Simulation summary

| crystal | space group | functional | conduction-band effective mass [m_e] |
|---|---|---|---|
| Y2S3 | P21/m | r2SCAN | 0.80 |
| Pm2RbF7 | Cmmm | r2SCAN | 0.60 |
| ZnCaK2P2 | Ibam | r2SCAN+rVV10 | 0.37 |
| MgK3Cs3F8 | R-3m | r2SCAN | 0.71 |
| ZrRbCl5 | C2/c | r2SCAN+rVV10 | 1.70 |
| C15H14N4O4 | P-1 | r2SCAN+rVV10 | 9.20 |
| UTl2O2S2 | C2/m | r2SCAN+rVV10 | 6.40 |
| C6H4N2O | P2_1/c | r2SCAN+rVV10 | 7.70 |
| MnCs4Ge3Br12 | Im-3m | r2SCAN+U+rVV10 | 0.27 |
| RbEr2Cu3S5 | Cmcm | r2SCAN | 0.67 |
| Bi2Fr2O5 | P1 | r2SCAN | 2.70 |
| VOF2 | P1 | r2SCAN+U | 7.20 |
| Cd2Ge3O8 | C2/m | r2SCAN | 0.27 |
| C18H18N2 | P-1 | r2SCAN+rVV10 | 13.00 |
| SrHoSi4N7 | P63mc | r2SCAN | 0.49 |
| Al5AgTe8 | F-43m | r2SCAN+rVV10 | 0.11 |